{"compound": "4H-SiC", "space_group": "P63mc", "system": "Y on C's site, 4H polytype, quasi-cubic (k) C site, charge +3, Y relaxed off the site, like an interstitial beside a vacancy, no free-carrier scattering, 1e20 defects/cm³, averaged over directions", "method": "HSE06 (partly with r²SCAN force constants) + T-matrix and Boltzmann transport", "remark": "the same calculation in r2SCAN missed its lab check on dopants that give free carriers; the defect's scattering is probably a little low; from a small supercell, whose images affect the defect strongly", "relative reduction in κph (300 K) [%]": 72, "300 K thermal resistivity rise due to defects [m K/kW]": 5.5}
{"compound": "AlN", "system": "interstitial Mg atom (Mg_i), q = +2, defect density 1×10²⁰ cm⁻³, without phonon-carrier scattering, orientational average", "method": "PBEsol (partly with r²SCAN force constants) + T-matrix and Boltzmann transport", "remark": "the same calculation in r2SCAN missed its lab check on dopants that give free carriers; the defect's scattering is probably a little low", "relative reduction in κph (300 K) [%]": 48, "300 K thermal resistivity rise due to defects [m K/kW]": 2.9}
{"compound": "AsGa", "system": "Si-on-As substitution (Si_As), q = -1, defect density 1×10²⁰ cm⁻³, without phonon-carrier scattering", "method": "PBEsol (partly with r²SCAN force constants) + T-matrix and Boltzmann transport", "remark": "the same calculation in r2SCAN missed its lab check on dopants that give free carriers; the defect's scattering is probably a little low", "relative reduction in κph (300 K) [%]": 13, "300 K thermal resistivity rise due to defects [m K/kW]": 4.2}
{"compound": "ZnInGaO4", "space_group": "R3m", "system": "vacancy on Zn's site, ordered model, charge -2, no free-carrier scattering, 1e20 defects/cm³, averaged over directions", "method": "PBEsol (partly with r²SCAN force constants) + T-matrix and Boltzmann transport", "remark": "the same calculation in r2SCAN missed its lab check on dopants that give free carriers; the defect's scattering is probably a little low; the real, disordered material conducts heat much less well; probably a little high, from the phonon mesh; a lower structure may have been missed; this charge state may not be the stable one", "relative reduction in κph (300 K) [%]": 25, "300 K thermal resistivity rise due to defects [m K/kW]": 14}